We ran HSE06 on ordered Sc0.25In0.25Al0.5N (space group No. 6) and found that its theoretical band gap is 3.30 eV. When ordered Mg0.5Zn0.5F2 (space group No. 141) (at 5 GPa) is calculated with PBE, the theoretical band gap is 4.56 eV.